When interstitial Ir in 4H-SiC [P63mc] (net spin 0 μB at charge +1 and 1 μB at charge 0) is calculated with r2SCAN (remark: such barriers missed their lab check, and real ones can be far lower), the classical capture barrier from the configuration-coordinate curves (electron capture at charge +1) is 0.88 eV, the Marcus capture barrier (electron capture at charge +1) is 0.16 eV and the Marcus capture barrier (hole capture at charge 0) is 0.23 eV.
We ran DD-r²SCAN on the Au interstitial in monoclinic hafnia (net magnetization 1 μB (q = 0), 0 μB (q = -1)) (remark: one charge is never the lowest (negative U); one vibration describes it poorly; such barriers missed their lab check, and real ones can be far lower) and found that its classical capture barrier from the configuration-coordinate curves (electron capture at charge 0) is 1.06 eV and its Marcus capture barrier (electron capture at charge 0) is 0.21 eV.
When the Pt interstitial in alpha-quartz silica (total spin moment of 1 μB in the -1 charge state and 0 μB in the -2 charge state, with a metastable structure in the -2 charge state) is calculated with DD-r²SCAN (remark: one charge is never the lowest (negative U); such barriers missed their lab check, and real ones can be far lower), the classical capture barrier from the configuration-coordinate curves (electron capture at charge -1) is 0.03 eV and the Marcus capture barrier (electron capture at charge -1) is 0.06 eV.
We ran DD-r²SCAN on a Mo substitutional in diamond cubic silicon [Fd-3m] (net magnetization 2 μB (q = 0), 1 μB (q = -1)) (remark: such barriers missed their lab check, and real ones can be far lower) and found that its classical capture barrier from the configuration-coordinate curves (electron capture at charge 0) is 0.00 eV and its Marcus capture barrier (electron capture at charge 0) is 0.00 eV.